- hexagonal lanthanum sesquioxide (P-3m1), Cr dopant on a La site, total magnetic moment 1 μB for q = +2 and 2 μB for q = +1: HSE06 (remark: the host also self-traps holes; such energies were too low in their lab check) vertical emission energy if radiative (hole capture at charge +1) 0.13 eV, vertical photoionization energy (hole release from charge +2) 2.64 eV